DFT results

r2SCAN meta-GGA predicts that a (110)-oriented Pb₇In₁₆ZrO₄₀ surface (No. 42) has a surface energy of 1.25 J/m2. r2SCAN+rVV10 predicts that a (001)-oriented La₃Mg₇Sn₄ surface (No. 12) has a surface energy of 0.95 J/m2. r2SCAN meta-GGA gives a (310)-oriented sodium molybdate surface (No. 227) a surface energy of 0.58 J/m2. r2SCAN+rVV10 predicts that a (102)-oriented AgUF₆ surface (No. 132) has a surface energy of 0.26 J/m2.